Calculated properties

Ti2SiAsTe2 (P-4m2), (001) surface, sites: 1
functional: RPA, on RPBE's structures
ΔE_H* (RPA): 0.63 eV

RhNiAs (P4/nmm)
functional: DFT-r2SCAN
formation energy from the elements: -0.43 eV/atom

Zr3La2O9 (C2/m)
functional: r2SCAN+rVV10
magnetization M: 0.00 μB/atom

Ruddlesden–Popper Pb2Cs3Br7
functional: r2SCAN+rVV10
magnetization M: 0.00 μB/atom

MgB9N (R-3m), point defect Ge_N
functional: the study of a defect (r2SCAN, along one configuration coordinate)
defect emission linewidth (FWHM) at T = 300 K: 0.45 eV
Huang-Rhys factor of the defect: 11.0

VMg4O5 (C2/m)
functional: r2SCAN+U+rVV10
formation energy from the elements: -2.87 eV/atom

Y3H2 (P63/mmc)
functional: r2SCAN+rVV10
crystal density: 4.36 g/cm³
energy relative to competing phases: 19 meV/atom
cohesive energy: 4.02 eV/atom
total density of states (TDOS) at EF: 0.53 per eV per atom

Au2Cu3 (P4/m), (121) surface plane
functional: DFT-r2SCAN
surface energy: 1.19 J/m^2
expt.: Cu0.6Au0.4 (alloy): mean surface energy 0.93 J/m² (1123 K)

SnBaS3 (Pnma)
functional: r2SCAN+rVV10, harmonic
lowest Γ-point optical phonon frequency (r2SCAN, negative if imaginary): 49 cm-1
highest zone-centre mode frequency from r²SCAN, neglecting LO–TO splitting: 333 cm-1
DFT (r2SCAN) frequency of the lowest-lying period-doubling lattice mode (imaginary taken as negative): 27 cm-1
frequency of the leading phonon instability in r²SCAN (negative, 0 if no mode is unstable): 0 cm-1
maximum phonon frequency (r2SCAN): 340 cm-1
r2SCAN phonon frequency averaged over all modes: 180 cm-1

Ga15AgGe4Sb8Te4 (Cm), (311) surface plane
functional: r2SCAN+rVV10
surface energy: 0.69 J/m^2

Mg4Se3S (R3m), interstitial N
functional: the study of a defect (r2SCAN+rVV10, against HSE06's band edges)
defect formation enthalpy at mid-gap EF under the growth conditions most favourable to the defect: 3.91 eV
interstitial E_f at EF = Eg/2 (elemental chemical potential): 2.88 eV

Mn5Si3-type Zr5Si3 (P63/mcm), (10-10) surface plane
functional: r2SCAN+rVV10
surface energy: 2.37 J/m^2

Mg15OsSi16O48 (Cm)
functional: DFT-r2SCAN
incompressibility: 220 GPa

TbSbTe3 (R3m)
functional: r2SCAN+rVV10
formation energy from the elements: -0.88 eV/atom

GaMg2CuS4 (I-42m)
functional: DFT-HSE06
theoretical min. direct gap: 3.01 eV
theoretical fundamental gap including spin–orbit effects: 3.00 eV

La8Ir24Ga15As (Cmm2), (110) surface
functional: DFT-r2SCAN
surface energy: 1.56 J/m^2

GdNi2Hg (Pmma)
functional: DFT-r2SCAN
crystal density: 11.30 g/cm³
energy relative to competing phases: -5 meV/atom
cohesive energy: 3.82 eV/atom
total density of states (TDOS) at EF: 0.66 per eV per atom

corundum-type Ta2Mg4O9
functional: evGW0 from r2SCAN
minimum direct band gap (evGW0): 7.36 eV

Sc2CoIn (P4/mmm), (110) surface
functional: DFT-r2SCAN
remark: on (110), next to Co and Sc
dissociative chemisorption energy of H2O with fragments on neighbouring sites at the r²SCAN level: -3.36 eV

Al7FeSi8O28 (P1)
functional: DFT-HSE06
theoretical E_gap: 4.15 eV

In2Mg3Sc3 (P4/mmm)
functional: DFT-r2SCAN
average volume per atom: 22.4 A^3/atom

CoYSi (P4/nmm)
functional: DFT-r2SCAN
magnetization M: 0.00 μB/atom

Ni9Sr2Sb (Cmmm), (110) surface plane
functional: DFT-r2SCAN
surface energy: 1.41 J/m^2

orthorhombic polyethylene (CH2)
functional: r2SCAN+rVV10
shear elastic modulus: 18 GPa
E: 44 GPa

MnCaF5 (C2/c)
functional: r2SCAN+U
crystal density: 3.11 g/cm³
energy relative to competing phases: -3 meV/atom

GaZr4N2 (Cmcm), (130) surface plane
functional: RPBE
N adsorption energy (RPBE): -2.15 eV

Hf2ON2 (P1)
functional: DFT-r2SCAN
formation energy from the elements: -2.47 eV/atom

Cu2MgSnS4 (I-42m)
functional: DFT-r2SCAN
electronic part of the relative permittivity at the r²SCAN level: 7.72

InAsTe3 (P21/m)
functional: DFT-HSE06
formation energy from the elements: -0.14 eV/atom

PtCo7 (Fm-3m), (211) surface plane
functional: DFT-r2SCAN
surface energy: 2.41 J/m^2

Nb2Sn2O7 (C2/m)
functional: r2SCANh
formation energy from the elements: -2.26 eV/atom

Bi16Al31RhSb16 (C2)
functional: r2SCAN+rVV10
shear elastic modulus: 26 GPa
E: 66 GPa